| Formula | Space group | Case | Method | Remark | Result | experiment |
|---|---|---|---|---|---|---|
| LiAg₃Cl₄ | P4̄3m, no. 215 | - | PBEsol+U | doubtful | m_h* (harmonic average over directions) 1.274 m0 | - |
| lithium niobate | C2/m, no. 12 | under uniaxial strain of +0.5% in the [010] direction | r2SCAN+rVV10 | - | computed minimum direct band gap 4.012 eV | unstrained LiNbO3 (R3c): smallest direct gap = 4.3 eV (single crystal, 298 K, direct transition) |
| ScAlGaN₃ | Cm, no. 8 | - | DFT-LDA | - | V/N 11.7 Å3/atom | - |
| Mg₆CdZnO₈ | P2/m, no. 10 | +0.5% (010) biaxial strain | r2SCAN meta-GGA | - | longest center-to-vertex distance in the Cd coordination polyhedron 2.284 Å; strain along the (010) plane normal -0.268 % | - |
| Ga₃AlAs₂Bi₂ | Pm, no. 6 | +1% (001) biaxial strain | PET-MAD-S 1.6 (machine-learned potential) | - | V/N 27.7 Å3/atom | - |
| MoAl₂ | P4/mmm, no. 123 | -1.5% (001) biaxial strain | EAM (force field) | - | total energy per atom referenced to zero strain 2.762 meV/atom; mean in-plane normal stress in the tension-positive convention -1.340 GPa | - |
| MoMn₃Zn₄ | P4/mmm, no. 123 | - | PET-OMat-S (machine-learned potential) | - | C11 107.7 GPa; C12 134.0 GPa; C13 89.24 GPa; C33 149.1 GPa; C44 90.59 GPa | - |
| Th₂InH₄ | I4/mcm, no. 140 | keeping the Th₂AlH₄ lattice | r2SCAN+SOC | - | near-Fermi-level density of states (DOS, window half-width ≈ 0.4 eV) 0.229 states/eV per atom | - |
| Si₂VMo₂N₅ | R3m, no. 160 | - | PET-OMat-S (machine-learned potential) | - | formation energy per atom -0.45 eV/atom | - |
| zinc-blende GaN | F-43m | - | r2SCAN meta-GGA | - | ⟨ε_∞⟩ 5.498 | electronic permittivity = 5.35 (zinc blende, single crystal, 300 K) |
| BaHg₂Si₂S₇ | Pc, no. 7 | - | DFT (PBEsol) | - | V/N 27.0 Å3/atom | - |
| K3LaBr6 | Fm-3m | - | vdW-DF-cx | doubtful | m_h* (harmonic average over directions) 1.905 m0 | - |